DFT results

When Sn3GeO8 [I-42m] (at 10 GPa) is calculated with SevenNet-l3i5 (machine-learned potential), the volume is 10.7 Å³ per atom.
When orthorhombic Co3NiSi8 [Cmmm, orthorhombic] (at 16 GPa) is calculated with PBE, the longest distance from Ni to its first shell of neighbours is 2.291 Å and the change in volume is -7.403 %.
We ran PBE+D3(BJ) on hexagonal Al2SeS [P-6m2, hexagonal] (biaxial ε_∥ = +0.8%, (0001) plane) (remark: without LO-TO splitting) and found that its highest zone-center phonon is 479 cm⁻¹.
We ran SCAN on monoclinic SnSi7 [Cm, monoclinic] and found that its theoretical smallest direct gap is 0.606 eV.
We ran GFN1-xTB (tight binding) on trigonal AgCuCl2 [P3m1, trigonal] (biaxial ε_∥ = -2.4%, (0001) plane) and found that its volume is 23.2 Å³ per atom.
When magnesite (MgCO3) [R-3c] is calculated with PBEsol, the lowest optical phonon at the zone centre (negative if imaginary) is 209.8 cm⁻¹, the mean electronic relative permittivity is 2.817, the long-wavelength refractive index (mean over directions) is 1.679 and the birefringence (extraordinary less ordinary index) is -0.193. Experiment gives it a refractive index of 1.65 (magnesite, orientation-averaged, visible, relative to air) and a size of the birefringence of 0.202 (magnesite, single crystal, at 589 nm).
When trigonal CrFeSeTe [P3m1, trigonal] is calculated with PBEsol (remark: doubtful), the density of states within about 0.2 eV of the Fermi level is 0.539 states/eV per atom and the spin polarisation near the Fermi level is 70.08 %.
When NdFeNi4 [P-6m2] (at 4 GPa) is calculated with PBEsol, the largest spin moment on one atom is 2.794 μB.